DFT results

[r2SCAN+rVV10 with HSE06 band edges] trigonal HfS2(0001)/tetragonal Ba4Sb2O(001) junction: valence offset (film less substrate) = -1.85 eV, conduction offset (film less substrate) = -0.96 eV
[r2SCAN+rVV10 with HSE06 band edges] monolayer GaTe on Pt(110) (remark: this method failed a lab check: a barrier's change between two contacts, against spectra): electron barrier = 0.884 eV, hole barrier = 1.239 eV